Within HSE06, Se_S (site 3 of 4) in a sheet of WReS4 (on 1 of 24 sublattice sites) is found to have a calculated max. energy gap near EF of 0.717 eV and a calculated energy gap between occupied and unoccupied states of 0.563 eV.